Calculated properties

compound, symmetry, system, method, electronic DOS in a window of about ±0.4 eV centered on the Fermi energy [states/eV per atom]
NbCrGaC, "P6_3mc, no. 186", "selenium at the carbon position, substituted fraction x = 1/8", LDA, 0.714